Calculated properties

When an ordered monolayer of the thiol C12H26S (R-SH → RS* + ½ H2, R = dodecyl) on bare Ag(111) surface is calculated with optB88-vdW on rev-vdW-DF2 geometries (remark: this kind of calculation missed its lab check; without the metal adatoms that real thiolates bind), the packing density with the lowest energy per molecule (out of 3.97, 4.63 and 5.56) is 4.63 molecules/nm². When Ar migration by the interstitial mechanism in diamond-cubic Ge (Fd-3m) (path: the lowest for long-range travel, charge 0) is calculated with DFT (r2SCAN) (remark: this method missed its lab check), the lowest principal value of the saddle's elastic dipole less the ground state's orientation average (positive if it expands the crystal) is -12.2 eV, the middle principal value of the saddle's elastic dipole less the ground state's orientation average (positive if it expands the crystal) is 7.9 eV and the highest principal value of the saddle's elastic dipole less the ground state's orientation average (positive if it expands the crystal) is 7.9 eV. When Re on Mo's site beside O on S's site in free-standing monolayer 2H-MoS2 is calculated with hybrid DFT (HSE06) (remark: such values missed their lab check), the transition level above valence band (+1/0) is 1.49 eV, the transition level below conduction band (+1/0) is 0.73 eV and the transition level relative to the vacuum level (+1/0) is -4.89 eV. We ran rev-vdW-DF2 on CNH2(ads) → CNH(ads) + H(ads) on Si-terminated IrSi(011) (axes b < a < c) (remark: not checked against measurements) and found that its reaction energy (each species adsorbed separately) is -0.13 eV. We ran rev-vdW-DF2//r²SCAN+rVV10 on the etch step *PtF5 + *F → PtF6(g) (the Pt is an adatom, and takes F from the terrace) on Pt(111) with its terrace covered by 0.9 F per nm² (cell area 1.07 nm²) (remark: not checked against measurements; a higher saddle may lie on the way; a lower path may exist; its electronic state is in doubt; other bonds change too; the open-shell product is less sure) and found that its overall barrier (largest rise from any state to a later one, desorption included) is 3.20 eV. When N on O's site next to interstitial H in hexagonal La2O3 (P-3m1) (charge 0, on the O site with 6 La at 2.73 Å, atom: N with 1 H at 1.02 Å, 6 La at 2.68 to 2.88 Å and 6 O at 3.11 to 3.18 Å, part of the defect) is calculated with PBEsol ΔSCF on r²SCAN geometries (remark: such values missed their lab check), the core-level N 1s binding-energy shift (relative to N on O's site at charge -1) is 1.42 eV. We ran a mean-field microkinetic model on r²SCAN+rVV10//rev-vdW-DF2 (worse than guessing on published processes) on thermal ALD of CoAl on Al/Co-terminated CoAl(110) from Co(Me-amd)2, then Al(CH3CH(CH2)CH3)3 (doses: 10 Pa for 2 s then 100 Pa for 10 s, with 5 s purges, Me-amd: N,N'-dimethylacetamidinate) (remark: this model missed its lab check; the model has no sink for the precursor's carbon, so any that stays limits growth; the precursor may be bound too weakly, as this method favours another spin; the slab's lower magnetic state isn't used; no growth of CoAl, with solid C favoured; that may be false, as this functional puts deposition too far uphill) and found that its net Al growth per cycle (100 °C) is 0.00 atoms/nm², its net Co growth per cycle (100 °C) is 0.00 atoms/nm², its net Al growth per cycle (300 °C) is 0.00 atoms/nm², its net Co growth per cycle (300 °C) is 0.00 atoms/nm², its net Al growth per cycle (400 °C) is 0.00 atoms/nm² and its net Co growth per cycle (400 °C) is 0.00 atoms/nm². We ran transition-state theory on r²SCAN+rVV10 on the reaction [C2H3O2]* + Hf(OtBu)4 → OtBu* + [C2H3O2]Hf(OtBu)3* (Hf(OtBu)4 = tetrakis(tert-butoxo)hafnium) at a full inhibitor layer of acetic acid (bound by AcOH + OH* → C2H3O2* + H2O; 6.7 per nm²) on amorphous HfO2 with 6.7 OH/nm² (1.19 nm² periodic slab, gas held at 10 Pa) (remark: not checked against measurements; crowded by its periodic images; from a constrained structure, not a true saddle; one patch of a glass that a learned potential made; other bonds change too; with estimated vibrations) and found that its Arrhenius activation energy of the reaction from the adsorbed state (250 °C) is 2.16 eV, its log10 of the prefactor of the reaction from the adsorbed state in s⁻¹ (250 °C) is 13.1, its log10 of the rate constant of the reaction from the adsorbed state in s⁻¹ (250 °C) is -7.7 and its log10 of the forward rate per site in s⁻¹, ignoring the reverse reaction (250 °C) is -16.5.